Simulation summary

| Formula | Symmetry | Theory | Remark | Result |
|---|---|---|---|---|
| Ti3Mn3GaGe2 | P-62m | r²SCAN | - | decomposition energy (negative if stable) -23 meV atom⁻¹ |
| Zr4RhN2 | I4/mmm | r²SCAN | - | decomposition energy (negative if stable) 71 meV atom⁻¹ |
| AlIr2O6 | P42/mnm | r²SCAN | - | decomposition energy (negative if stable) -9 meV atom⁻¹; electronic DOS g(E_F) 0.35 per eV per atom |
| La5AuTe4 | I4/mmm | r²SCAN | - | decomposition energy (negative if stable) 30 meV atom⁻¹; electronic DOS g(E_F) 0.78 per eV per atom |
| potassium cuprate(III) | Pmmm | r2SCAN+U | - | decomposition energy (negative if stable) 29 meV atom⁻¹ |
| nitrosyl hexafluorophosphate | P1 | r2SCAN+rVV10 | - | decomposition energy (negative if stable) -46 meV atom⁻¹ |
| TlCuO | I4/mmm | r2SCAN+U | with spin-orbit coupling | decomposition energy (negative if stable) 44 meV atom⁻¹ |
| Ba2SrCaIn2Sb2O12 | P1 | HSE06 | - | decomposition energy (negative if stable) 30 meV atom⁻¹ |
| Ta4CoSi | Cmmm | r²SCAN | - | decomposition energy (negative if stable) 39 meV atom⁻¹ |
| Rh3Sn2Bi | P-62m | r²SCAN | - | decomposition energy (negative if stable) 13 meV atom⁻¹ |
| TiO(SeO3) | P212121 | r2SCAN+rVV10 | - | decomposition energy (negative if stable) 31 meV atom⁻¹ |
| LiTiWO4 | P4122 | r2SCAN+U | with spin-orbit coupling | decomposition energy (negative if stable) 116 meV atom⁻¹ |
| GaAlN2 | Pmn21 | r2SCAN+rVV10 | - | decomposition energy (negative if stable) 16 meV atom⁻¹; energy of cohesion 5.27 eV/atom |
| Au2Cr3Hf4Si3O24 | P1 | r²SCAN | - | decomposition energy (negative if stable) 82 meV atom⁻¹ |
| Be6Al4Si8C11N4 | P3m1 | r2SCAN+rVV10 | - | decomposition energy (negative if stable) 36 meV atom⁻¹; energy of cohesion 6.09 eV/atom |
| Si16BC14N | Pmm2 | r²SCAN | - | decomposition energy (negative if stable) 48 meV atom⁻¹; energy of cohesion 6.31 eV/atom |
| BaLaZnTl | F-43m | r²SCAN | - | decomposition energy (negative if stable) 125 meV atom⁻¹; electronic DOS g(E_F) 0.54 per eV per atom |
| Hf2ZrB2C2 | R3m | r²SCAN | - | decomposition energy (negative if stable) 46 meV atom⁻¹; electronic DOS g(E_F) 0.15 per eV per atom |
| TiWO2 | Pmn21 | r²SCAN | - | decomposition energy (negative if stable) 236 meV atom⁻¹; electronic DOS g(E_F) 0.37 per eV per atom |
| Cu2ZnGaSi2P3S3 | P31 | r2SCAN+rVV10 | - | decomposition energy (negative if stable) 16 meV atom⁻¹; energy of cohesion 4.07 eV/atom |
| RbNaMgBr2Cl2 | Pmc21 | r²SCAN | - | decomposition energy (negative if stable) 42 meV atom⁻¹ |
| Mg2CdAs2 | Fdd2 | r2SCAN+rVV10 | - | decomposition energy (negative if stable) 48 meV atom⁻¹ |
| Hg3V2O6 | P-1 | r²SCAN | - | decomposition energy (negative if stable) 3 meV atom⁻¹ |
| Li12Mg3Si4 | I-43d | r²SCAN | - | decomposition energy (negative if stable) 18 meV atom⁻¹; electronic DOS g(E_F) 0.08 per eV per atom |